DFT results

Within r²SCAN+rVV10, the (0 0 1) face of Th-Co-Bi compound Th<sub>2</sub>Co<sub>2</sub>Bi [Pmmn] (ISPIN = 1) is found to have a surface energy of 0.2 J m-2.
the (1 1 0) B2 CoGa surface [Pm-3m] was studied in r²SCAN, where its surface energy equals 1.6 J m-2.
The (1 1 0) face of Li-Ca compound LiCa [Pm-3m] was studied in r²SCAN+rVV10, where its surface energy equals 0.6 J m-2.
The (10-14) surface of alpha-NaAlO2 [R-3m] was studied in r²SCAN, where its surface energy equals 0.9 J m-2.